DFT results

| compound | system | theory | remark | result |
|---|---|---|---|---|
| surface reaction CH2C(CH2)NH* → CH2C(CH2)N* + H* on the Ni-terminated δ-Ni2Si(100) surface (axes b < a < c) | - | harmonic transition-state theory on optB88-vdW//rev-vdW-DF2 | the same calculation in rev-vdW-DF2 missed its lab check on barriers | log10 of the forward rate constant in s⁻¹ (200 °C) 2.4; log10 of the forward rate constant in s⁻¹ (300 °C) 4.3; log10 of the forward rate constant in s⁻¹ (400 °C) 5.6; log10 of the backward rate constant in s⁻¹ (300 °C, per site at unit coverages) 5.1 |
| scission of surface-bound Co(CH3)Cl into surface-bound CoCl and CH3 on the Al/Co termination of CoAl(110) | - | harmonic transition-state theory on rev-vdW-DF2 | this method missed its lab check on barriers | log10 of the forward rate constant in s⁻¹ (200 °C) 12.3; log10 of the forward rate constant in s⁻¹ (300 °C) 12.6; log10 of the forward rate constant in s⁻¹ (400 °C) 12.8 |
| the reaction Ru(C2H5)* + H* → Ru* + C2H6* on Ru(10-11) | - | harmonic transition-state theory on r2SCAN+rVV10//rev-vdW-DF2 | the same calculation in rev-vdW-DF2 missed its lab check on barriers; the saddle is only one stage's, and another may be higher; DFT didn't follow the whole path | log10 of the forward rate constant in s⁻¹ (200 °C, per site at unit coverages) 1.4; log10 of the forward rate constant in s⁻¹ (300 °C, per site at unit coverages) 3.5; log10 of the forward rate constant in s⁻¹ (400 °C, per site at unit coverages) 5.0; log10 of the backward rate constant in s⁻¹ (300 °C, per site at unit coverages) 9.8 |
| AlI + H → Al + HI (all species adsorbed on Cu(111)) | - | harmonic transition-state theory on r2SCAN+rVV10//rev-vdW-DF2 | the same calculation in rev-vdW-DF2 missed its lab check on barriers; no saddle, and the path may rise further | log10 of the forward rate constant in s⁻¹ (200 °C, per site at unit coverages) -7.5; log10 of the forward rate constant in s⁻¹ (300 °C, per site at unit coverages) -3.5; log10 of the forward rate constant in s⁻¹ (400 °C, per site at unit coverages) -0.7 |
| scission of surface-bound CHC into surface-bound CH and a carbon adatom on the Si termination of NiSi2(111) | - | harmonic transition-state theory on optB88-vdW//rev-vdW-DF2 | the same calculation in rev-vdW-DF2 missed its lab check on barriers; the surface itself rearranges | log10 of the forward rate constant in s⁻¹ (200 °C) -10.9; log10 of the forward rate constant in s⁻¹ (300 °C) -6.8; log10 of the forward rate constant in s⁻¹ (400 °C) -3.8; log10 of the backward rate constant in s⁻¹ (300 °C, per site at unit coverages) 3.5 |
| the reaction SiBrI3* → SiBrI2* + I* on Si-terminated hexagonal MoSi2(10-11) | - | harmonic transition-state theory on r2SCAN+rVV10//rev-vdW-DF2 | the same calculation in rev-vdW-DF2 missed its lab check on barriers | log10 of the forward rate constant in s⁻¹ (200 °C) 6.7; log10 of the forward rate constant in s⁻¹ (300 °C) 7.8; log10 of the forward rate constant in s⁻¹ (400 °C) 8.6; log10 of the reaction probability per collision from the gas (300 °C) -3.8 |
| the reaction IrCl2* → IrCl* + Cl* on Ir(111) | - | harmonic transition-state theory on optB88-vdW//rev-vdW-DF2 | the same calculation in rev-vdW-DF2 missed its lab check on barriers; a bond is so stretched that an adsorbate may be little more than its pieces | log10 of the forward rate constant in s⁻¹ (200 °C) 10.4; log10 of the forward rate constant in s⁻¹ (300 °C) 10.8; log10 of the forward rate constant in s⁻¹ (400 °C) 11.1 |
| reaction Rh(C2H4)2(Cp)* → Rh(C2H4)2* + (Cp)* on Si-terminated MnP-type RhSi(011) (axes b < a < c) | - | harmonic transition-state theory on r2SCAN+rVV10//rev-vdW-DF2 | the same calculation in rev-vdW-DF2 missed its lab check on barriers; DFT didn't follow the whole path; the saddle is mainly another motion than the bond's breaking | log10 of the forward rate constant in s⁻¹ (200 °C) 6.9; log10 of the forward rate constant in s⁻¹ (300 °C) 8.0; log10 of the forward rate constant in s⁻¹ (400 °C) 8.9; log10 of the backward rate constant in s⁻¹ (300 °C, per site at unit coverages) -8.1; log10 of the reaction probability per collision from the gas (300 °C) -0.8 |
| the reaction EtCpH* → (EtCp)* + H* on Al-terminated RuAl(100) | EtCpH: 1-ethylcyclopentadiene | harmonic transition-state theory on rev-vdW-DF2 | this method missed its lab check on barriers | log10 of the forward rate constant in s⁻¹ (200 °C) 7.9; log10 of the forward rate constant in s⁻¹ (300 °C) 8.9; log10 of the forward rate constant in s⁻¹ (400 °C) 9.6; log10 of the backward rate constant in s⁻¹ (300 °C, per site at unit coverages) 6.3; log10 of the reaction probability per collision from the gas (300 °C) 0.0 |
| reaction AlH2(acac)* → AlH(acac)* + H* on Ni(111) | acac: acetylacetonate | harmonic transition-state theory on r2SCAN+rVV10//rev-vdW-DF2 | the same calculation in rev-vdW-DF2 missed its lab check on barriers; a bond is so stretched that an adsorbate may be little more than its pieces; a pose with a barely broken bond is lower | log10 of the forward rate constant in s⁻¹ (200 °C) 12.9; log10 of the forward rate constant in s⁻¹ (300 °C) 12.9; log10 of the forward rate constant in s⁻¹ (400 °C) 12.9 |
| MoO2F2(a) + BH2(a) → MoO2F(a) + BH2F(a) on a Mo(110) surface | - | harmonic transition-state theory on optB88-vdW//rev-vdW-DF2 | the same calculation in rev-vdW-DF2 missed its lab check on barriers; the saddle is only one stage's, and another may be higher; DFT didn't follow the whole path | log10 of the forward rate constant in s⁻¹ (200 °C, per site at unit coverages) 4.3; log10 of the forward rate constant in s⁻¹ (300 °C, per site at unit coverages) 5.7; log10 of the forward rate constant in s⁻¹ (400 °C, per site at unit coverages) 6.7; log10 of the backward rate constant in s⁻¹ (300 °C, per site at unit coverages) 6.0 |
| reaction MoH(Cp)* → MoH* + (Cp)* on Si-terminated Mo3Si(110) | - | harmonic transition-state theory on optB88-vdW//rev-vdW-DF2 | the same calculation in rev-vdW-DF2 missed its lab check on barriers | log10 of the forward rate constant in s⁻¹ (200 °C) -10.6; log10 of the forward rate constant in s⁻¹ (300 °C) -6.4; log10 of the forward rate constant in s⁻¹ (400 °C) -3.4; log10 of the backward rate constant in s⁻¹ (300 °C, per site at unit coverages) 9.6 |
| scission of surface-bound Hf(NH)Cl4 into surface-bound HfCl4 and NH on the Hf/N termination of HfN(100) | - | harmonic transition-state theory on rev-vdW-DF2 | this method missed its lab check on barriers; the program warned about an electronic state; the barrier may be too low, as DFT didn't follow the whole path | log10 of the forward rate constant in s⁻¹ (200 °C) -8.8; log10 of the forward rate constant in s⁻¹ (300 °C) -5.1; log10 of the forward rate constant in s⁻¹ (400 °C) -2.5; log10 of the backward rate constant in s⁻¹ (300 °C, per site at unit coverages) 3.8 |
| conversion of adsorbed Al(CH3)3 and adsorbed CuI into adsorbed Al(CH3)3I and adsorbed Cu on Al-terminated θ-CuAl2(001) | - | harmonic transition-state theory on rev-vdW-DF2 | this method missed its lab check on barriers; only an estimate, as no saddle converged; further bonds break past the saddle | log10 of the forward rate constant in s⁻¹ (200 °C, per site at unit coverages) 4.0; log10 of the forward rate constant in s⁻¹ (300 °C, per site at unit coverages) 5.3; log10 of the forward rate constant in s⁻¹ (400 °C, per site at unit coverages) 6.2 |
| the reaction Al(CH3CH(CH2)CH3)3F* → Al(CH3CH(CH2)CH3)3* + F* on Al/Ir-terminated IrAl(110) | - | harmonic transition-state theory on optB88-vdW//rev-vdW-DF2 | the same calculation in rev-vdW-DF2 missed its lab check on barriers; a bond is so stretched that an adsorbate may be little more than its pieces; the barrier may be far too high, as the path may not begin at the reactant's lowest pose | log10 of the forward rate constant in s⁻¹ (200 °C) 1.2; log10 of the forward rate constant in s⁻¹ (300 °C) 3.2; log10 of the forward rate constant in s⁻¹ (400 °C) 4.6 |
| the reaction C2H2* → 2 CH* on Pt(111) | - | harmonic transition-state theory on r2SCAN+rVV10//rev-vdW-DF2 | the same calculation in rev-vdW-DF2 missed its lab check on barriers; no saddle, as the path falls straight to the products | log10 of the forward rate constant in s⁻¹ (200 °C) 3.8; log10 of the forward rate constant in s⁻¹ (300 °C) 5.3; log10 of the forward rate constant in s⁻¹ (400 °C) 6.5; log10 of the backward rate constant in s⁻¹ (300 °C, per site at unit coverages) -1.8; log10 of the reaction probability per collision from the gas (300 °C) 0.0 |
| decomposition of adsorbed SiHN(C(CH3)(NCH3))(CH3) to adsorbed N,N'-dimethylacetamidinate and adsorbed SiH over the Co/Si-terminated (100) surface of CoSi | Me-amd: N,N'-dimethylacetamidinate | harmonic transition-state theory on rev-vdW-DF2 | this method missed its lab check on barriers | log10 of the forward rate constant in s⁻¹ (200 °C) 12.3; log10 of the forward rate constant in s⁻¹ (300 °C) 12.4; log10 of the forward rate constant in s⁻¹ (400 °C) 12.5; log10 of the backward rate constant in s⁻¹ (300 °C, per site at unit coverages) 9.0 |
| the reaction Al(CH3CH(CH2)CH3)3F* → Al(CH3CH(CH2)CH3)2F* + CH3CH(CH2)CH3* on Al-terminated γ-TiAl(110) | - | harmonic transition-state theory on rev-vdW-DF2 | this method missed its lab check on barriers | log10 of the forward rate constant in s⁻¹ (200 °C) 5.5; log10 of the forward rate constant in s⁻¹ (300 °C) 6.9; log10 of the forward rate constant in s⁻¹ (400 °C) 7.9; log10 of the backward rate constant in s⁻¹ (300 °C, per site at unit coverages) 5.3 |
| bond-breaking step that turns adsorbed CH3CCH into adsorbed CH2CCH plus hydrogen adatom on Al/Sc-terminated Al3Sc(111) | - | harmonic transition-state theory on RPBE//rev-vdW-DF2 | - | log10 of the forward rate constant in s⁻¹ (200 °C) 1.1; log10 of the forward rate constant in s⁻¹ (300 °C) 3.1; log10 of the forward rate constant in s⁻¹ (400 °C) 4.5; log10 of the backward rate constant in s⁻¹ (300 °C, per site at unit coverages) 7.1; log10 of the reaction probability per collision from the gas (300 °C) -2.0 |
| decomposition of surface-bound SiI3CH3 to surface-bound CH3 and SiI3 on silicon-terminated C54-TiSi2(111) | - | harmonic transition-state theory on RPBE//rev-vdW-DF2 | only an estimate, as no saddle converged; the reactant is unbound in this method, so this means little | log10 of the forward rate constant in s⁻¹ (200 °C) -0.7; log10 of the forward rate constant in s⁻¹ (300 °C) 1.9; log10 of the forward rate constant in s⁻¹ (400 °C) 3.6 |
| reaction of adsorbed TaF2 with adsorbed H to form adsorbed TaF and HF on the N-terminated (10-11) surface of ε-TaN | - | harmonic transition-state theory on r2SCAN+rVV10//rev-vdW-DF2 | the same calculation in rev-vdW-DF2 missed its lab check on barriers; freeing the products takes more than this barrier; only an estimate, as no saddle converged; a reactant or product has no intact minimum | log10 of the forward rate constant in s⁻¹ (200 °C, per site at unit coverages) -19.2; log10 of the forward rate constant in s⁻¹ (300 °C, per site at unit coverages) -13.4; log10 of the forward rate constant in s⁻¹ (400 °C, per site at unit coverages) -9.4 |
| the reaction CH3I* → CH3* + I* on Si-terminated TiSi(210) (axes b < c < a) | - | harmonic transition-state theory on optB88-vdW//rev-vdW-DF2 | the same calculation in rev-vdW-DF2 missed its lab check on barriers | log10 of the forward rate constant in s⁻¹ (200 °C) 5.2; log10 of the forward rate constant in s⁻¹ (300 °C) 6.4; log10 of the forward rate constant in s⁻¹ (400 °C) 7.3; log10 of the backward rate constant in s⁻¹ (300 °C, per site at unit coverages) -0.3; log10 of the reaction probability per collision from the gas (300 °C) -0.8 |
| decomposition of CH3CH2CH2CH* into CH3CH2CH2C* and H* over Ni/Si-terminated NiSi(010) (lattice constants ordered b < a < c) | - | harmonic transition-state theory on RPBE//rev-vdW-DF2 | - | log10 of the forward rate constant in s⁻¹ (200 °C) 5.1; log10 of the forward rate constant in s⁻¹ (300 °C) 6.6; log10 of the forward rate constant in s⁻¹ (400 °C) 7.6; log10 of the backward rate constant in s⁻¹ (300 °C, per site at unit coverages) 8.6 |
| reaction Ti(NH2)(Cp)* → Ti(Cp)* + NH2* on N/Ti-terminated TiN(100) | - | harmonic transition-state theory on r2SCAN+rVV10//rev-vdW-DF2 | the same calculation in rev-vdW-DF2 missed its lab check on barriers | log10 of the forward rate constant in s⁻¹ (200 °C) -5.3; log10 of the forward rate constant in s⁻¹ (300 °C) -2.1; log10 of the forward rate constant in s⁻¹ (400 °C) 0.2; log10 of the backward rate constant in s⁻¹ (300 °C, per site at unit coverages) 10.6 |
| dissociation of RhO(Me-amd)* into Rh(Me-amd)* and O* on the Rh(111) surface | Me-amd: N,N'-dimethylacetamidinate | harmonic transition-state theory on RPBE//rev-vdW-DF2 | - | log10 of the forward rate constant in s⁻¹ (200 °C) 11.5; log10 of the forward rate constant in s⁻¹ (300 °C) 11.9; log10 of the forward rate constant in s⁻¹ (400 °C) 12.1; log10 of the backward rate constant in s⁻¹ (300 °C, per site at unit coverages) 10.8 |
| elementary step C2H4* → CH2CH* + H* on NiAl(110) (Al/Ni termination, Al(CH3) precoverage 6.4 nm⁻²) | 0.94 nm² cell | harmonic transition-state theory on RPBE//rev-vdW-DF2 | the layer rearranges into a higher form than its reference, and a lower one may exist; only an estimate, as no saddle converged | log10 of the forward rate constant in s⁻¹ (200 °C) -12.7; log10 of the forward rate constant in s⁻¹ (300 °C) -8.6; log10 of the forward rate constant in s⁻¹ (400 °C) -5.8; log10 of the backward rate constant in s⁻¹ (300 °C, per site at unit coverages) 8.7; log10 of the reaction probability per collision from the gas (300 °C, if the layer doesn't block it) -23.4 |
| the reaction Al(C2H5)F* → AlF* + C2H5* on Al-terminated Al3Ta(110) | - | harmonic transition-state theory on optB88-vdW//rev-vdW-DF2 | the same calculation in rev-vdW-DF2 missed its lab check on barriers; the saddle has no imaginary mode on a rigid slab; the saddle is mainly another motion than the bond's breaking | log10 of the forward rate constant in s⁻¹ (200 °C) 2.6; log10 of the forward rate constant in s⁻¹ (300 °C) 4.4; log10 of the forward rate constant in s⁻¹ (400 °C) 5.7; log10 of the backward rate constant in s⁻¹ (300 °C, per site at unit coverages) 9.9 |
| scission of surface-bound Al(CH3)2ClF into surface-bound Al(CH3)ClF and CH3 on the Al/Rh termination of RhAl(110) | - | harmonic transition-state theory on r2SCAN+rVV10//rev-vdW-DF2 | the same calculation in rev-vdW-DF2 missed its lab check on barriers; an earlier saddle may be higher | log10 of the forward rate constant in s⁻¹ (200 °C) 10.3; log10 of the forward rate constant in s⁻¹ (300 °C) 10.5; log10 of the forward rate constant in s⁻¹ (400 °C) 10.6; log10 of the backward rate constant in s⁻¹ (300 °C, per site at unit coverages) 6.4 |
| reaction SiH3Cl* → SiH2Cl* + H* on Si-terminated CoSi2(111) precovered with 5.4 SiCl per nm² | 1.12 nm² cell | harmonic transition-state theory on r2SCAN+rVV10//rev-vdW-DF2 | the same calculation in rev-vdW-DF2 missed its lab check on clean surfaces' barriers; DFT didn't follow the whole path | log10 of the forward rate constant in s⁻¹ (200 °C) 5.2; log10 of the forward rate constant in s⁻¹ (300 °C) 6.3; log10 of the forward rate constant in s⁻¹ (400 °C) 7.0; log10 of the backward rate constant in s⁻¹ (300 °C, per site at unit coverages) -0.4 |
| AlH(N(CH3)3)* decomposition to AlH* and N(CH3)3* over Co(0001) | - | harmonic transition-state theory on rev-vdW-DF2 | this method missed its lab check on barriers | log10 of the forward rate constant in s⁻¹ (200 °C) 4.9; log10 of the forward rate constant in s⁻¹ (300 °C) 6.4; log10 of the forward rate constant in s⁻¹ (400 °C) 7.5; log10 of the backward rate constant in s⁻¹ (300 °C, per site at unit coverages) 8.7 |
| the reaction SiI2OCH3* → SiIOCH3* + I* on Si-terminated NbSi2(10-12) | - | harmonic transition-state theory on r2SCAN+rVV10//rev-vdW-DF2 | the same calculation in rev-vdW-DF2 missed its lab check on barriers | log10 of the forward rate constant in s⁻¹ (200 °C) 11.4; log10 of the forward rate constant in s⁻¹ (300 °C) 11.5; log10 of the forward rate constant in s⁻¹ (400 °C) 11.7 |
| reaction Ti(N(CH3)2)2(C2H4)Cl* → Ti(N(CH3)2)2Cl* + C2H4* on Al-terminated Al3Ti(110) | - | harmonic transition-state theory on optB88-vdW//rev-vdW-DF2 | the same calculation in rev-vdW-DF2 missed its lab check on barriers; DFT didn't follow the whole path | log10 of the forward rate constant in s⁻¹ (200 °C) 6.7; log10 of the forward rate constant in s⁻¹ (300 °C) 7.8; log10 of the forward rate constant in s⁻¹ (400 °C) 8.6; log10 of the backward rate constant in s⁻¹ (300 °C, per site at unit coverages) 4.9 |